| compound | case | theory | remark | result |
|---|---|---|---|---|
| bare CoSi2(111) slab whose topmost trilayer is Si–Co–Si | Cl atom (bonded to Ga) of intact adsorbed GaCl3, areal coverage of 0.91 per square nanometer | r²SCAN on r²SCAN+rVV10 geometries | partly dissociated, with a bond stretched by over 18%; at best metastable, as a reacted form is lower | Bader charge of Cl (ground state) -0.55 e; Bader charge of Cl (with the core hole, counting its charge) 0.07 e; adsorbate's gain of Bader electrons with the core hole (which overstates the charge transfer) 0.58 |
| low-cristobalite SiO2 (101) facet terminated by single silanols at 4.9/nm² | Cl atom (bonded to Al; accepting 2 H bonds from O) of intact adsorbed AlEt2Cl, areal coverage of 0.61 per square nanometer | r²SCAN on r²SCAN+rVV10 geometries | - | Bader charge of Cl (ground state) -0.81 e; Bader charge of Cl (with the core hole, counting its charge) 0.00 e; adsorbate's gain of Bader electrons with the core hole (which overstates the charge transfer) 0.10 |
| hydroxylated hexagonal La2O3(0001), with 10.0 OH per nm² | Cl atom (in Cl3Si; bonded to Si; one of 3 alike) of reacted SiCl4 (split into Cl3Si (on O) and Cl (on La)), coverage 0.83 per nm² | r²SCAN on r²SCAN+rVV10 geometries | one of several forms of this termination; the surface is metastable, as it has a lower form; other products may be lower; a little less sure, as it converged slowly | Bader charge of Cl (with the core hole, counting its charge) 0.02 e; adsorbate's gain of Bader electrons with the core hole (which overstates the charge transfer) 0.14 |